First-principles data

At the PBEsol+SOC level, cubic Co4HfGa3 [No. 229] shows a net magnetization of 0.12 μ_B/atom.